At the transition-state theory on rev-vdW-DF2//r2SCAN+rVV10 level, bis(ethylcyclopentadienyl)ruthenium adsorbed on a full inhibitor layer of aniline (bound by aniline → aniline*; 3.3 per nm²) on amorphous HfO₂ with a surface F density of 6.7 nm⁻² (1.19 nm² cell) (remark: not checked against measurements; one patch of a glass that a learned potential made; the slab has a lower form; with estimated vibrations) shows an activation energy for molecular desorption from the Arrhenius equation at 250 °C of 0.64 eV, a base-10 logarithm of the rate constant for desorption of the intact molecule in s⁻¹ at 150 °C of 10.6, a base-10 logarithm of the rate constant for desorption of the intact molecule in s⁻¹ at 250 °C of 12.1 and a base-10 logarithm of the rate constant for desorption of the intact molecule in s⁻¹ at 350 °C of 13.1.

At the transition-state theory on optB88-vdW//r2SCAN+rVV10 level, MoCl5 adsorbed on a full inhibitor layer of 2,2,6,6-tetramethyl-3,5-heptanedione (enol) (bound by Hthd → C11H19O2* + ½ H2; 1.7 per nm²) on TiN(100) (clean surface) (1.78 nm² cell) (remark: not checked against measurements; with estimated vibrations) shows an activation energy for molecular desorption from the Arrhenius equation at 400 °C of 4.87 eV, a base-10 logarithm of the rate constant for desorption of the intact molecule in s⁻¹ at 250 °C of -27.7, a base-10 logarithm of the rate constant for desorption of the intact molecule in s⁻¹ at 400 °C of -17.2 and a base-10 logarithm of the rate constant for desorption of the intact molecule in s⁻¹ at 550 °C of -10.6.

At the transition-state theory on rev-vdW-DF2//r2SCAN+rVV10 level, bis(hexafluoroacetylacetonato)copper adsorbed on methylated amorphous SiO₂ with 2.8 Si-CH₃/nm² and 1.4 OH/nm² (model of SiOCH) (2.90 nm² cell) (remark: not checked against measurements; one patch of a glass that a learned potential made; the slab may have a lower form) shows an activation energy for molecular desorption from the Arrhenius equation at 250 °C of 0.88 eV, a base-10 logarithm of the rate constant for desorption of the intact molecule in s⁻¹ at 150 °C of 8.3, a base-10 logarithm of the rate constant for desorption of the intact molecule in s⁻¹ at 250 °C of 10.3, a base-10 logarithm of the rate constant for desorption of the intact molecule in s⁻¹ at 350 °C of 11.7 and a base-10 logarithm of the rate constant for desorption of the intact molecule in s⁻¹ at 450 °C of 12.6.

According to transition-state theory on ωB97M-V//r2SCAN+rVV10, HfCl4 adsorbed on GaN(0001) with 75% of the surface Ga atoms bearing OH and 25% bearing H₂O (1.05 nm² cell) (remark: not checked against measurements; includes a surface proton's move; the polar slab has an unscreened field; the slab has a lower form) has an activation energy for molecular desorption from the Arrhenius equation at 250 °C of 2.15 eV, a base-10 logarithm of the rate constant for desorption of the intact molecule in s⁻¹ at 150 °C of -6.7, a base-10 logarithm of the rate constant for desorption of the intact molecule in s⁻¹ at 250 °C of -1.8, a base-10 logarithm of the rate constant for desorption of the intact molecule in s⁻¹ at 350 °C of 1.5 and a base-10 logarithm of the rate constant for desorption of the intact molecule in s⁻¹ at 450 °C of 3.9.